DFT results

BaAgH (space group Cmcm), compare: mixture
functional: PBE against the same mixture
PBE decomposition energy E_d (compound minus competing-phase mixture): 65 meV atom⁻¹